rVV10 predicts that PtSnTiSe<sub>6</sub> [P3m1, #156] has a lowest q = 0 optical phonon frequency ν<sub>opt</sub> (minus sign if imaginary) of 21.36 cm-1.
DFT-r2SCAN predicts that dipotassium ditelluride [P6<sub>3</sub>/mmc, #194] has a lowest q = 0 optical phonon frequency ν<sub>opt</sub> (minus sign if imaginary) of 31.90 cm-1.